Simulation summary

[transition-state theory on rev-vdW-DF2//r²SCAN+rVV10] SiO2(101) (α-cristobalite, 4.9 single silanols/nm²), reaction Sn-O-H* + SiCl4 → Sn-O-SiCl3* + HCl (next cycle's ligand exchange; following O-H* + SnCl4 → O-SnCl3* + HCl and then O-SnCl3* + H2O → O-SnCl2(OH)* + HCl and then O-SnCl2(OH)* + H2O → O-SnCl(OH)2* + HCl and then O-SnCl(OH)2* + H2O → O-Sn(OH)3* + HCl; the grafted Sn is bonded to one O and one OH of the surface), 1.63 nm² cell (remark: r2SCAN+rVV10 missed its lab check on barriers; a higher saddle may lie on the way; the starting surface has a lower form): log10 of the rate of crossing the barrier in s⁻¹ (from the gas at 1 Torr, per free site, 100 °C) = 0.5, log10 of the rate of crossing the barrier in s⁻¹ (from the gas at 1 Torr, per free site, 200 °C) = 0.5, log10 of the rate of crossing the barrier in s⁻¹ (from the gas at 1 Torr, per free site, 300 °C) = 0.5, log10 of the rate of crossing the barrier in s⁻¹ (from the gas at 1 Torr, per free site, 400 °C) = 0.6, log10 of the rate constant of crossing the barrier in s⁻¹ (from the adsorbed state, 100 °C) = 5.6, log10 of the rate constant of crossing the barrier in s⁻¹ (from the adsorbed state, 200 °C) = 6.8